Compound, Space group, Case, Functional, Remark, Result, expt.
PdRhIn2, Fm-3m, -, r²SCAN, -, bulk modulus 152 GPa, -
trigonal Sc3C2, "P-3m1, no. 164", -, MACE-MPA-0 (machine-learned potential), without LO-TO splitting, top optical phonon 533 cm⁻¹, -
cubic Pt, "Fm-3m, no. 225", -, r²SCAN, -, electron-phonon coupling constant λ 0.676; electrons' mean free path at 300 K 5.131 nm, "electron–phonon coupling constant 0.6 (empirical, from tunnelling, Tc and specific heat)"
orthorhombic ordered Sn0.75Si0.25O2, "Immm, no. 71", -, r²SCAN+rVV10, -, mean electron mass 0.25 electron masses, -
Ni3Sn, P63/mmc, +0.8% biaxial strain in the (0001) plane, PET-OMAD-S (machine-learned potential), -, "energy relative to the unstrained cell 1.416 meV/atom; mean in-plane stress, positive in tension 2.255 GPa", -
tetragonal Hf2PdIn, "P4/mmm, no. 123", -, PET-OMat-S (machine-learned potential), -, shear modulus (Hill average) 38.29 GPa; Young's modulus (Hill average) 102.9 GPa; elastic constant C11 134.7 GPa; elastic constant C12 98.79 GPa; elastic constant C13 89.33 GPa; elastic constant C33 161.1 GPa, -
monoclinic PtNiO4, "C2/m, no. 12", -, rVV10, -, calculated band gap 0.29 eV, -
Ti3Mo2Pt, P4/mmm, -, PBEsol, -, volume 15.3 Å³ per atom, -
tetragonal ordered Ta0.25Nb1.75Mo, "I4/mmm, no. 139", -, PBEsol, -, density of states within about 0.4 eV of the Fermi level 0.931 states/eV per atom; highest zone-centre vibration of the computed cell 251.7 cm⁻¹; energy of mixing from Ta2Mo and Nb2Mo in the P4/mmm structure 4.497 meV/atom, -
monoclinic ordered Ga0.6Al0.4Bi, "C2, no. 5", -, LDA, -, energy of formation 0.01 eV per atom, -
Rb3NbSe3Te, R3m, -, r²SCAN, -, lattice constant a 11.30 Å; lattice constant c 8.230 Å; density 3.907 g/cm³; mean distance to the nearest neighbour 2.836 Å; mean distance from Rb to its 13 nearest neighbours 3.981 Å, -
orthorhombic Hf2Mo2C3N, "Pmmm, no. 47", -, HSE06, -, energy of formation -0.57 eV per atom, -